Simulation summary

| crystal | case | theory | Mn solute magnetic moment [Bohr magnetons] |
|---|---|---|---|
| Mn substituting for Co at the Σ3 (112)[1-10] symmetric tilt grain boundary in fluorite CoSi2 | 0.96 solute atoms per nm² | DFT (LDA) | 0.97 |